Calculations on the surface reaction TiF₄* → TiF₃* + F* on aluminum-terminated Al₃Ti(110) precovered with 3.6 CH₃CH(CH₂)CH₃/nm² (1.4 nm² surface supercell) with rev-vdW-DF2 (remark: the saddle has no imaginary mode on a rigid slab; the layer rearranges into a higher form than its reference, and a lower one may exist) yield a Ti-F separation at the saddle point for the dissociating bond of 2.87 Å, a Bader charge on the adsorbate in the transition state (net) of -2.24 e and a ΔE_ZPE‡ for the forward reaction of -0.02 eV.